DFT results

* gas-phase formation of SiH$_3$Cl and SiH$_2$ClN(CH$_3$)$_2$ from SiH$_3$N(CH$_3$)$_2$ and SiH$_2$Cl$_2$ via ligand exchange: r2SCAN-D4//ωB97X-D3(BJ) (remark: not checked against measurements) enthalpy of the singlet transition state relative to the separated reactants at 298 K 35.6 kJ/mol
* gas-phase reaction Hf(CH3O)3Cp + SiF(OH)(OSiH3)2 → Hf(OSiF(OSiH3)2)(CH3O)3 + CpH, second reactant: a molecular model of a silanol beside a fluoride; surface modeled: silica: PBE0-D3(BJ)//ωB97X-D3(BJ) (remark: not checked against measurements) enthalpy of the singlet transition state relative to the separated reactants at 298 K 14.1 kJ/mol
* gas-phase reaction Ba(NEtMe)2 → BaH(NEtMe) + MeN=CHMe: ωB97M-V//PBE0-D3(BJ) (remark: not checked against measurements; the saddle lies below the separated products) one-step enthalpic barrier at 298 K 84.8 kJ/mol, ΔG‡ (298 K, 1 bar), one step 84 kJ/mol, ΔG‡ (500 K, 1 bar), one step 83 kJ/mol, ΔG‡ (700 K, 1 bar), one step 82 kJ/mol
* gas-phase reaction ZnCl(NiPr2) → ZnHCl + iPrN=CMe2: r2SCAN-D4//PBE0-D3(BJ) (remark: not checked against measurements) one-step enthalpic barrier at 298 K 153.6 kJ/mol
* gas-phase reaction Zr(N(CH3)2)4 + HOSiH2OSiH2OH → Zr(OSiH2OSiH2OH)(N(CH3)2)3 + HN(CH3)2, path: proton relay through the neighboring OH; second reactant: a molecular model of a pair of neighbouring silanols; surface modeled: silica: ωB97M-V//ωB97X-D3(BJ) (remark: not checked against measurements; the direct proton transfer may be lower) enthalpy of the singlet transition state relative to the separated reactants at 298 K -73.0 kJ/mol
* gas-phase reaction AlBr3 + HF → AlFBr2 + HBr: CCSD(T)//PBE0-D3(BJ) (remark: not checked against measurements; the saddle lies below the separated products; the reactants first form a complex; the barrier from the reactants' complex may be much higher) one-step activation enthalpy at 298 K relative to the separated reactants -31.5 kJ/mol
* the gas-phase ligand exchange SiH2I2 + BH3 → SiH3I + BH2I: r2SCAN-D4//ωB97X-D3(BJ) (remark: not checked against measurements) enthalpy of the singlet transition state relative to the separated reactants at 298 K 22.0 kJ/mol
* gas-phase reaction SbH2(NiPr2) → SbH + HNiPr2: ωB97M(2)//PBE0-D3(BJ) (remark: not checked against measurements; the products need a change of spin) one-step enthalpic barrier at 298 K 161.1 kJ/mol
* gas-phase abstraction Ru(chd)(CO)3 + H → Ru(cyclo[CH2CHCHCHCHCH])(CO)3 + H2, chd: 1,3-cyclohexadiene: PBE0-D3(BJ)//ωB97X-D3(BJ) (remark: the same calculation in ωB97M-V missed its lab check on activation energies) enthalpy of activation at 298 K (doublet pathway, from separated reactants) -0.3 kJ/mol
* gas-phase reaction HCOOH → CO2 + H2: r2SCAN-D4//PBE0-D3(BJ) (remark: the same calculation in ωB97M-V missed its lab check on main-group barriers) enthalpy barrier at 298 K for one step 261.4 kJ/mol
* gas-phase reaction GaH2(OEt) → GaH3 + MeCHO: CCSD(T)//PBE0-D3(BJ) (remark: not checked against measurements; the saddle lies below the separated products) one-step enthalpic barrier at 298 K 127.6 kJ/mol
* gas-phase reaction TaCl4(NEtMe) → TaCl4(NHMe) + C2H4: CCSD(T)//PBE0-D3(BJ) (remark: not checked against measurements) one-step enthalpic barrier at 298 K 260.5 kJ/mol